DFT results

| compound | symmetry | case | theory | remark | vacuum work function [eV] | experimental value |
|---|---|---|---|---|---|---|
| Mg5In | Amm2 | (100) surface, 8.1 Å film | DFT (r2SCAN) | - | 3.49 | - |
| orthorhombic RuNiSi | No. 62 | (001) surface, 10.4 Å film | hybrid DFT (HSE06) | - | 4.77 | - |
| trigonal Pd$_2$NiSb$_6$ | No. 162 | (10-10) surface, 5.7 Å film | DFT (r2SCAN) | - | 4.49 | - |
| MgAg$_3$Zn$_3$ | - | (0001) slab, about 9 Å thick (on the ordered crystal's own axes) | hybrid DFT (HSE06) | - | 4.48 | - |
| cubic tellurium | No. 221 | (311) surface, 9.5 Å film | DFT (r2SCAN) | - | 4.99 | Te (A8, P3121): work function = 4.76 eV (photoelectric) |
| orthorhombic La$_2$RhSn$_4$ | No. 38 | (110) surface, 8.1 Å film | DFT-PBEsol | - | 3.61 | - |
| SrHfIr2Al | I-4m2 | (100) surface, 17.0 Å film | HLE17 | - | 3.96 | - |
| Zr$_3$In | - | (0001) slab, about 10 Å thick, with Sn for the outermost In | DFT (LDA) | - | 4.37 | - |
| monoclinic Pd$_4$CuSn | No. 12 | (010) surface, 17.2 Å film | AM05 | - | 4.34 | - |
| tetragonal Ti$_3$Au$_5$ | No. 123 | (110) surface, 4.8 Å film | HISS | doubtful | 4.38 | - |
| δ′-Ti2N | I41/amd | (101) surface, 11.2 Å film | DFT (r2SCAN) | - | 2.81 | - |
| orthorhombic Y$_2$Co$_2$Zn | No. 71 | (100) surface, 8.1 Å film | HISS | - | 3.25 | - |